DFT results

crystal & space group & method & result \\
\hline
VY$_{3}$B$_{7}$ & Cmcm, #63 & r2SCAN meta-GGA & nearest neighbours (B–B) 1.76 Å; nearest neighbours (V–B) 2.28 Å; nearest neighbours (Y–B) 2.63 Å \\
MgTi5Ir6 & Immm & r2SCAN meta-GGA & nearest neighbours (Ti–Ir) 2.63 Å; nearest neighbours (Mg–Ir) 2.76 Å \\
Rh$_{5}$NbTi$_{2}$ & Pbam, #55 & r2SCAN meta-GGA & nearest neighbours (Nb–Rh) 2.57 Å; nearest neighbours (Ti–Rh) 2.58 Å \\
CdBaF$_{4}$ & Cmc2$_{1}$, #36 & r2SCAN meta-GGA & nearest neighbours (Cd–F) 2.18 Å; nearest neighbours (Ba–F) 2.58 Å \\